When an In atom (bonded to 6 O; 2.24 Å from the defect) at interstitial H (charge -1; as a hydroxyl; nearest metals In at 2.2 Å, Zn at 2.4 Å, Zn at 2.5 Å, In at 2.5 Å and In at 2.9 Å) in amorphous In-Ga-Zn-O (In:Ga:Zn = 5:1:6) is calculated with r2SCAN (remark: not checked against measurements; a learned potential made the glass; metals trap two of the electrons, and in HSE06 such forms are almost never as stable as charge +1; includes a lasting rearrangement of the glass; without the cell's charged background, about 0.2 eV higher per unit of positive charge; with the core hole its sign may differ), the initial-state In 1s binding-energy shift (relative to its element's mean in the defect-free film) is 0.01 eV and the initial-state In 1s binding-energy shift (relative to the same atom without the defect) is 0.42 eV.
When an In atom (bonded to 5 O; to 6 O without the defect; 2.59 Å from the defect) at an O vacancy holding one H (charge -1; as H on metal; the missing O was bonded to 2 In and 2 Zn; nearest metals Zn at 1.9 Å, In at 1.9 Å, Zn at 2.3 Å, In at 2.6 Å and Zn at 3.7 Å) in amorphous In-Ga-Zn-O (In:Ga:Zn = 2:1:3) is calculated with r2SCAN (remark: not checked against measurements; a learned potential made the glass; it may ionize in a larger cell; metals trap two of the electrons, and in HSE06 such forms are almost never as stable as charge +1; without the cell's charged background, about 0.2 eV higher per unit of positive charge; with the core hole its sign may differ), the initial-state In 1s binding-energy shift (relative to its element's mean in the defect-free film) is -0.26 eV and the initial-state In 1s binding-energy shift (relative to the same atom without the defect) is -0.33 eV.
We ran LAK on r2SCAN geometries on an O atom (bonded to 2 In and 1 Zn; 3.18 Å from the defect) at interstitial H (charge -1; as a hydroxyl; nearest metals Zn at 2.4 Å, Ga at 2.7 Å, In at 2.8 Å, In at 2.9 Å and Zn at 3.3 Å) in am-InGaZnO4 (remark: such values missed their lab check; a learned potential made the glass; metals trap two of the electrons, and in HSE06 such forms are almost never as stable as charge +1; includes a lasting rearrangement of the glass) and found that its quadrupole coupling C_Q of ¹⁷O is 4.31 MHz.
When Rh(Me-amd) adsorbed on Si-terminated MnP-type RhSi(011) (axes b < a < c) (Me-amd: N,N'-dimethylacetamidinate) is calculated with rev-vdW-DF2, the net Bader charge on the adsorbate is -0.95 e, the work function change on adsorption (one adsorbate per 1.58 nm²) is -0.89 eV and the highest harmonic wavenumber of the adsorbate is 3077 cm-1.
We ran r2SCAN on r2SCAN+rVV10 geometries on a Cl atom (bonded to Si) of intact adsorbed Si(nPr)Cl3 on bare Ru(0001) slab (adsorbed at a surface density of 0.99 × 10¹⁴ per cm²) (remark: at best metastable, as a reacted form is lower; the hole is probably overscreened in this small cell; a charge-transfer final state, so the main line may lie higher) and found that its Bader charge of Cl (with the core hole, counting its charge) is -0.10 e and its adsorbate's gain of Bader electrons with the core hole (which overstates the charge transfer) is 0.64.
When an adsorbed W monomer on clean W2N(001) in the tetragonal β-Mo2N-type phase is calculated with r2SCAN+rVV10 (remark: this method missed its lab check on barriers; the adatom is metastable, as it's lower once it enters or rearranges the surface; it may sink or react before it hops; the slab's magnetism may be an artefact; the surface is metastable, as it has a lower form), the hopping diffusion barrier in the easiest direction is 1.377 eV.
When the gas-phase reaction PbMe2 → PbMe + Me is calculated with a collision-limit estimate on r2SCAN-D4//PBE0-D3(BJ) (remark: not checked against measurements; spin-orbit coupling is treated only roughly), the log10 of an upper bound on the high-pressure rate constant in s⁻¹ (200 °C) is -0.8, the log10 of an upper bound on the high-pressure rate constant in s⁻¹ (300 °C) is 2.3 and the log10 of an upper bound on the high-pressure rate constant in s⁻¹ (400 °C) is 4.5.
When the migration of a substitutional Si impurity atom into a neighboring V_Al in aluminium (Al) (space group Fm-3m, #225) (jump vector (0, 0.5, 0.5) in fractional coordinates, jump length 2.83 Å) is calculated with PBEsol (remark: not checked against measurements), the energy barrier is 0.55 eV.
When the hydrolytic cleavage of the Si–H bond in SiH2F-H in liquid water (associative route in pure H₂O, 3 explicit waters in addition to the reactants) is calculated with PBE0-D3(BJ)/SMD//B3LYP-D4 (remark: this method missed its lab check; the change with temperature is unreliable), the log10 of the Eyring rate per bond in s⁻¹ (80 °C, in pure water) is 2.7 and the log10 of the Eyring rate per bond in s⁻¹ (160 °C, in pure water) is 3.4.
When vacant O site in amorphous In–Ga–Zn oxide (In:Ga:Zn = 1:3:6) (1 In, 1 Ga and 2 Zn in the first coordination shell of the O site, averaged over 3 sites) is calculated with HSE06 (remark: a learned potential made the glass; probably too shallow; leaves out levels buried in the valence band; some of its traps are shallow in r2SCAN, and may ionise in a larger cell), the filled Kohn-Sham defect level relative to the conduction band minimum (charge 0) is -1.86 eV.
When the reaction [C2H3O2]* + Ru(tmm)(CO)3 → [C2H3O2]Ru(tmm)(CO)2* + CO (Ru(tmm)(CO)3 = tricarbonyl(trimethylenemethane)ruthenium) at a full inhibitor layer of acetic acid (bound by AcOH + OH* → C2H3O2* + H2O; 6.7 per nm²), less one molecule per cell, on a-HfO2 slab with 6.7 surface OH per nm² (in-plane cell area 1.19 nm², pressure of the gas 10 Pa) is calculated with transition-state theory on ωB97M-V//r2SCAN+rVV10 (remark: not checked against measurements; an unconfirmed saddle; one patch of a glass that a learned potential made; with estimated vibrations), the log10 of the net rate per site in s⁻¹, ignoring competing reactions (150 °C) is -14.0, the log10 of the net rate per site in s⁻¹, ignoring competing reactions (250 °C) is -11.4 and the log10 of the net rate per site in s⁻¹, ignoring competing reactions (350 °C) is -9.6.
We ran r2SCAN on a Ga atom (bonded to 4 O; 3.61 Å from the defect) at an O vacancy (charge +2; the missing O was bonded to 1 In and 3 Zn; nearest metals Zn at 1.8 Å, Zn at 2.7 Å, In at 3.1 Å, Zn at 3.5 Å and Ga at 3.6 Å) in amorphous In-Ga-Zn-O (In:Ga:Zn = 2:1:2) (remark: such values missed their lab check; a learned potential made the glass; includes a lasting rearrangement of the glass) and found that its quadrupole coupling C_Q of ⁷¹Ga is -11.5 MHz and its field-gradient asymmetry η is 0.81.
When the reaction Ru(acac)2(CO)2 → Ru(acac)2(CO)* + CO (Ru(acac)2(CO)2 = bis(acetylacetonato)dicarbonylruthenium) on OH-covered Cu2O(100) (5.6 bridging OH per nm²), a model for native Cu oxide (in-plane cell area 1.43 nm², pressure of the gas 10 Pa) is calculated with transition-state theory on r2SCAN+rVV10 (remark: this method missed its lab check on sticking probabilities; with estimated vibrations), the log10 of the net rate per site in s⁻¹, ignoring competing reactions (150 °C) is -9.4, the log10 of the net rate per site in s⁻¹, ignoring competing reactions (250 °C) is -8.3, the log10 of the net rate per site in s⁻¹, ignoring competing reactions (350 °C) is -7.5 and the log10 of the net rate per site in s⁻¹, ignoring competing reactions (450 °C) is -7.0.
When the reaction HBr(g) → HBr(surface, split or whole) on initially clean, siloxane-terminated α-quartz SiO2(0001) surface after adsorption of 1.4 HBr molecules per nm² (1.44 nm² surface cell) is calculated with RPBE//r2SCAN+rVV10 (remark: not checked against measurements; a rebuilt layer, which a real surface needn't reach), the mean reaction energy (from zero up to this coverage) is -0.59 eV and the mean reaction energy (from 0.7 per nm² up to this coverage) is -0.57 eV.
We ran HSE06 on r2SCAN+rVV10 geometries on a 3-layer stack of WSi2N4 in AbBcBbA BaAcAaB AbBcBbA stacking (stacking listed bottom to top, anions in uppercase) (remark: not checked against measurements) and found that its share of the conduction band minimum on layer 2 from the bottom is 78 % and its share of the conduction band minimum on layer 3 from the bottom is 11 %.
When NO(ads) on Al3Sc(111) with Al/Sc termination is calculated with RPBE//rev-vdW-DF2 (remark: the same calculation in rev-vdW-DF2 missed its lab check on binding energies), the harmonic free energy of adsorption at 10 Pa (200 °C) is -1.17 eV, the harmonic free energy of adsorption at 10 Pa (300 °C) is -0.91 eV and the harmonic free energy of adsorption at 10 Pa (400 °C) is -0.66 eV.
When magnesium-doped ZrO2 in the polar Pca2_1 phase, Mg on 3.12% of cation sites with compensating V_O on 1.56% of O sites ((111) film, +3% biaxial strain, one Zr31MgO63 SQS) is calculated with r2SCAN+rVV10 (remark: the polar phase is strongly distorted), the mean Born effective charge of Mg is 2.29 e, the mean Born effective charge of Zr is 5.34 e and the mean Born effective charge of O is -2.66 e.
When a surface Al atom (bonded to 3 N, and to Cl of the adsorbate; level with the adsorbate-free surface's top heavy atom; Al-N 1.84 to 1.92 Å, Al-adsorbate Cl 2.28 Å; one of 2 alike) beside intact adsorbed ZrCl4 on bare AlN (10-10) substrate (adsorbed at a surface density of 1.08 × 10¹⁴ per cm²) is calculated with r2SCAN on r2SCAN+rVV10 geometries, the Bader charge of Al (ground state) is 2.40 e and the Bader charge of Al (with the core hole, counting its charge) is 2.62 e.
When a neutral B atom on C's site in hydrogen-covered 4H-SiC(0001) (0.98 nm² surface cell) is calculated with RPBE//r2SCAN+rVV10 (remark: r2SCAN+rVV10 missed its lab check), the segregation energy from the sixth atomic layer to the second atomic layer (negative if favourable) is -0.01 eV and the segregation energy from the sixth atomic layer to the fourth atomic layer (negative if favourable) is 0.05 eV.
We ran r2SCAN on Ge on Ga's site with added H near the interface of amorphous SiO2 on amorphous InGaZnO4 (model 2) (4.1 Å into the amorphous InGaZnO4 from interface 1) (remark: one site in one model; this method missed its lab check) and found that its O-H bond length (charge state +2) is 0.986 Å, its harmonic O-H stretch wavenumber (charge state +2) is 3355 cm-1, its anharmonic O-H stretch wavenumber (charge state +2) is 3063 cm-1, its harmonic O-D stretch wavenumber (charge state +2) is 2442 cm-1 and its anharmonic O-D stretch wavenumber (charge state +2) is 2290 cm-1.
We ran rev-vdW-DF2 on Ni(CH2CHCH2)Cp adsorbed on Al/Ni-terminated NiAl(110) precovered with 12.8 Al per nm² (surface cell area 0.94 nm²) and found that its net Bader charge on the adsorbate is -0.02 e, its work function change on adsorption is -1.41 eV and its highest harmonic wavenumber of the adsorbate is 3149 cm-1.
We ran PBE0-D3(BJ)//ωB97X-D3(BJ) on electron-attachment-induced NH2 loss from gas-phase SnCl(NH2)2 giving SnCl(NH2)⁻ (remark: not checked against measurements) and found that its thermochemical threshold energy at 0 K is 0.34 eV.
When the reaction WF6 → WF5* + F* at a full inhibitor layer of acetic acid (bound by AcOH + OH* → C2H3O2* + H2O; 5.4 per nm²) on a-Al2O3 slab with 7.2 surface OH per nm² (in-plane cell area 1.11 nm², pressure of the gas 10 Pa) is calculated with transition-state theory on HSE06-D3(BJ)//r2SCAN+rVV10 (remark: not checked against measurements; from a constrained structure, not a true saddle; one patch of a glass that a learned potential made; other bonds change too; the product can fall back, so it assumes a further step that takes 1 s; the reference layer relaxed to a lower form; the slab has a lower form; with estimated vibrations), the log10 of the net rate per site in s⁻¹, ignoring competing reactions (250 °C) is -17.2, the log10 of the net rate per site in s⁻¹, ignoring competing reactions (400 °C) is -16.3 and the log10 of the net rate per site in s⁻¹, ignoring competing reactions (550 °C) is -15.7.
When a •C≡Si_3 centre near the polar-face 4H-SiC/SiO2 interface (0.8 Å into the 4H-SiC from interface 2, the C face, (000-1), of 4H-SiC against SiO2, total charge -1, reaction: C-H + H in a bond of the channel → bare C + H2) is calculated with r2SCAN (remark: one path at one site in one model; the bonds that change differ from those named; an end point may not be fully relaxed; the path dips below its end; the same calculation in HSE06 missed its lab check), the energy of the final state relative to the neutral dangling bond alone, H2 in the gas and an electron at the conduction edge of 4H-SiC is -1.15 eV.